Task: estimate the SCAN result for Ba2InGaO5 (space group Cm) (remark: doubtful: it includes the strain energy of another functional's geometry).
Answer: formation energy referenced to the C2/m phases of Ba$_2$In$_2$O$_5$ and Ba$_2$Ga$_2$O$_5$ 16.94 meV per atom